Formula, System, Theory, Remark, Calculated mean energy of the lowest minority-spin Si p level in the gap (above the valence band edge) [eV], Calculated bottom of the lowest minority-spin Si p level in the gap (above the valence band edge) [eV], Calculated top of the lowest minority-spin Si p level in the gap (above the valence band edge) [eV], Filling of the lowest minority-spin Si p level in the gap [%], Share on Si of the lowest minority-spin Si p level in the gap [%]
cubic BN (F-43m) with Si on 3.12% of the N sites (2.7×10²¹ cm⁻³), "periodic array of neutral dopants, at the undoped r2SCAN lattice, site symmetry 3m, no spin-orbit coupling", TASK on r2SCAN geometries, "not checked against measurements; another form is close in energy, and other methods may prefer it", 2.02, 1.77, 2.28, 100, 27